Calculated properties

## Ge4SiSn3 (Amm2), +0.5% isotropic strain within the (100) plane
MACE-MPA-0 (machine-learned potential) results
energy relative to the unstrained cell: 0.360 meV/atom
mean in-plane stress, positive in tension: 0.423 GPa